Calculated properties

r2SCAN+rVV10//rev-vdW-DF2 predicts that SiFI2 adsorbed on Co/Si-terminated CoSi2(110) (remark: the same calculation in rev-vdW-DF2 missed its lab check) has a reaction energy of formation from gaseous HF, SiH<sub>4</sub>, HI and H<sub>2</sub> of -4.48 eV.
HSE06 gives an O vacancy near the o-HfO<sub>2</sub>(100)/a-Al<sub>2</sub>O<sub>3</sub> interface (1.0 Å into the amorphous Al2O3 from interface 2, at a site bonded to 2 Al + 1 Hf, Fermi level at the VBM of orthorhombic HfO2, against O2 molecules) (remark: one site in one model; a lower structure may be missing; not checked against measurements) a formation energy (q = +2) of -0.82 eV.
r2SCAN gives an O vacancy near the a-Al<sub>2</sub>O<sub>3</sub>/ZnO(11-20) interface (1.7 Å into the amorphous Al2O3 from interface 1, at a site bonded to 3 Al, Fermi level at the VBM of ZnO, against O2 molecules) (remark: one site in one model; not checked against measurements) a formation energy (q = +1) of 4.52 eV and a formation energy (q = 0) of 6.41 eV.
r2SCAN+rVV10//rev-vdW-DF2 gives CH2C(O)CCO adsorbed on Ir(211) precovered with 3.7 O per nm² (1.09 nm² cell) (remark: the same calculation in rev-vdW-DF2 missed its lab check on clean surfaces) a formation energy referenced to gas-phase CH<sub>4</sub>, H<sub>2</sub>O and H<sub>2</sub> of 5.97 eV and an adsorption energy relative to that on the clean surface (positive = destabilized) of 1.05 eV.
rev-vdW-DF2 predicts that atomic Al adsorbed on Al-terminated Ni2Al3(10-11) (remark: this method missed its lab check) has an E<sub>form</sub> relative to bulk Al of -0.08 eV.
HSE06 gives a V_As centre in the near-interface region of Al<sub>2</sub>O<sub>3</sub> on cation-terminated In<sub>0.5</sub>Ga<sub>0.5</sub>As(001) (7.9 Å into the In0.5Ga0.5As from interface 1, the upper cation-terminated (001) face of In0.5Ga0.5As against Al2O3, at a site bonded to 2 Ga + 2 In, Fermi level at the VBM of In0.5Ga0.5As, against grey As) (remark: one site in one model; not converged with the cell's size; not checked against measurements) a formation energy (q = -1) of 3.63 eV.
optB88-vdW//rev-vdW-DF2 gives Hf(cyclo[C(CH2)CHCHCHCH])(CH3O)(MeCp)(CH3) adsorbed on Si-terminated HfSi(210) (axes b < c < a) (remark: the same calculation in rev-vdW-DF2 missed its lab check; an adsorbate's ring lies on the surface, and has nearly left its metal) a formation energy taking Hf(s), CH<sub>4</sub>(g), H<sub>2</sub>O(g) and H<sub>2</sub>(g) as the reference states of 9.31 eV.
r2SCAN+rVV10//rev-vdW-DF2 gives incoming O atom adsorbed on Mo(110) with 1.8 CH<sub>2</sub>CHCHCH<sub>2</sub> per nm² already on the surface (1.12 nm² cell) (remark: the same calculation in rev-vdW-DF2 missed its lab check on clean surfaces; the layer has a lower arrangement that the search missed) an E<sub>f</sub> (vs. H<sub>2</sub>O(g), H<sub>2</sub>(g)) of -2.08 eV and an adsorption energy relative to that on the clean surface (positive = destabilized) of -0.16 eV.